rev-vdW-DF2 run on Al(dmap)I2 adsorbed on Al-terminated θ-CuAl2(001), dmap: 1-dimethylamino-2-propoxide (remark: some starts fell apart, so it may be short-lived) finished: Al-N bond length within the adsorbate = 2.10 Å, longest C-N bond length within the adsorbate = 1.49 Å, longest Al-I bond length within the adsorbate = 3.04 Å
rev-vdW-DF2 run on Al(CH₂CHCH₂)(N(CH₃)₂)2 adsorbate on the Al/Ir-terminated IrAl(110) slab finished: Al-N bond length within the adsorbate = 1.99 Å, C-N bond length within the adsorbate = 1.48 Å